{"formula": "Br adsorbed on clean Ru(10-10), coverage 8.7 nm⁻²", "case": "surface unit cell of 0.92 nm²", "xc": "r2SCAN+rVV10", "remark": "from a provisional projection; r2SCAN+rVV10's magnetism here may be an artefact", "mean Br-Ru ICOHP for added bromine bonded to 3 Ru [eV]": -1.66, "mean BO(Br–Ru) by ICOBI, added Br bonded to 3 Ru": 0.26}